First-principles data

DFT-r2SCAN run on Ba₄RuO₆ (R-3c) finished: B_0 = 88 GPa
DFT-r2SCAN run on Sr₃Cu₂In₃ (C2/m) finished: ρ = 5.42 g cm⁻³, energy relative to the most stable decomposition products = 49 meV/atom, cohesive energy of the solid = 2.92 eV atom⁻¹, N(E_F) = 0.48 per eV per atom
DFT-HSE06 run on SrO₂ (I4/mmm) finished: calculated E_gap = 4.68 eV
r²SCAN+rVV10 run on CuMnInSe₃ (Cm) finished: volume per atom = 24.3 Å³/atom
r²SCAN+rVV10 run on In₂SnTe (Cmcm), neutral missing Te atom finished: total magnetic moment change ΔM upon vacancy formation = 0.00 μB
derived from HSE06, and from the study of doping limits (r²SCAN, against HSE06's band edges) run on MgZnSi2P4 (I-4) finished: Fermi energy range ΔE_F between the two doping limits = 1.66 eV
DD-RSH-CAM run on Al₂SiTe (I-42d) finished: calculated E_g (DD-RSH-CAM) = 1.66 eV
G₀W₀@r²SCAN (with r²SCAN's spin-orbit coupling added) run on Cd₃BeSe₄ (I-42m) finished: calculated G0W0+SOC direct band gap = 2.22 eV, calculated direct QP gap minus fundamental QP gap (G_0W_0, SOC included) = 0.00 eV
DFT-HSE06 run on Ca3Bi2Ge3O12 (P21/m) finished: volume per atom = 15.1 Å³/atom
HSE06 with spin-orbit coupling where it matters, at 300 K run on BaErCuS₃ (Cmcm) (remark: without spin-orbit coupling) finished: hole density-of-states effective mass (HSE06) = 0.87 mₑ
DFT-r2SCAN run on MgNiO₂ (P4/mmm) finished: B_0 = 192 GPa
DD-RSH-CAM run on B4 MgS finished: calculated E_gap = 5.61 eV
r²SCAN+rVV10 run on Sc₄SeS₂ (Cmcm), (001)-oriented surface finished: work function φ = 3.30 eV
r²SCANh run on InGa3Nb12O36 (Cm) finished: calculated band gap including spin-orbit coupling = 3.90 eV, ρ = 5.29 g cm⁻³, energy relative to the most stable decomposition products = 88 meV/atom
DFT-r2SCAN run on Co₆Ge₂Si (Amm2), single magnesium impurity atom finished: enthalpy of solution of Mg = 0.01 eV, enthalpy of solution of Mg at saturation = 0.43 eV, change in crystal volume on incorporating a single magnesium impurity = 5.0 Å3
DFT-r2SCAN run on CaMg₅O₆ (C2/m) finished: magnetization M = 0.00 Bohr magnetons per atom